DFT results

DFT-r2SCAN run on amorphous oxide with a metal composition of In:Ga:Zn = 1:3:2, H that isn't a hydroxyl's at an O vacancy holding one H (charge 0; with one electron trapped on metals) (remark: not checked against measurements; a learned potential made the glass; such forms are almost never the stable ones; some sites may ionize in a larger cell) finished: isotropic ¹H hyperfine coupling (mean over the 6 sites where it's bonded to 1 Ga and 1 Zn) = 78 MHz